A Li atom occupying an Al lattice site (LiAl) in 2H-aluminum nitride was studied in DD-RSH-CAM, where its distance between Li and its nearest neighbor N in the +4 charge state equals 1.88 Å, its Li off-site displacement, q = +4 equals 1.40 Å, its distance between Li and its nearest neighbor N in the 0 charge state equals 1.89 Å, its Li off-site displacement, q = 0 equals 0.24 Å, its distance between Li and its nearest neighbor N in the -1 charge state equals 1.96 Å and its Li off-site displacement, q = -1 equals 0.20 Å.
Within r²SCAN+rVV10, a Li atom occupying a B lattice site (LiB) in hexagonal boron nitride is found to have a distance between Li and its nearest neighbor N in the -1 charge state of 1.82 Å, a Li off-site displacement, q = -1 of 1.14 Å, a distance between Li and its nearest neighbor N in the -2 charge state of 1.77 Å and a Li off-site displacement, q = -2 of 0.87 Å.
Within DD-RSH-CAM, Li on Si's site in alpha-Si3N4 in P31c (on the 6c site with 4 N neighbours at a mean 1.74 Å) (remark: this charge state isn't settled) is found to have a distance between Li and its nearest neighbor N in the +3 charge state of 1.92 Å, a Li off-site displacement, q = +3 of 2.14 Å, a distance between Li and its nearest neighbor N in the 0 charge state of 1.86 Å, a Li off-site displacement, q = 0 of 1.18 Å, a distance between Li and its nearest neighbor N in the -1 charge state of 1.81 Å and a Li off-site displacement, q = -1 of 0.82 Å.
A Li atom occupying a Ga lattice site (LiGa) in alpha-gallium nitride was studied in r2SCAN (remark: this charge state isn't settled), where its distance between Li and its nearest neighbor N in the 0 charge state equals 2.01 Å and its Li off-site displacement, q = 0 equals 0.03 Å.